First-principles data

According to r2SCAN+SOC, Ca₄PNBr₂ (space group P2/m) has an average volume per atom of 23.8 Å^3/atom.
According to r²SCAN, TiZrHfN₂ (space group R3m) has an average volume per atom of 13.2 Å^3/atom.
At the MACE-MPA-0 (machine-learned potential) level, Co₄RhFe (space group Amm2) shows an average volume per atom of 11.8 Å^3/atom.
At the PET-OMAD-S (machine-learned potential) level, Ge3Si2C (space group I-4m2) (at 5 GPa) shows an average volume per atom of 17.1 Å^3/atom.